| crystal | case | theory | ΔE_pot at 10.3 fs [eV] | ΔE_pot at 19.3 fs [eV] | ΔE_pot at 29.8 fs [eV] | ΔE_pot at 40.3 fs [eV] | ΔE_pot at 52.3 fs [eV] |
|---|---|---|---|---|---|---|---|
| (-111) surface of monoclinic HfO2, hydroxylated with 2.3 terminal and 2.3 bridging OH groups per nm², after addition of 0.8 HCl per nm² | recoil ejection of Cl from the surface, 1.31 nm² slab at 0 K, outermost Cl with 1 bond to substrate Hf, launched at 6.114 eV along the outward normal, single run | r2SCAN molecular dynamics | 0.69 | 1.42 | 2.08 | 2.56 | 3.00 |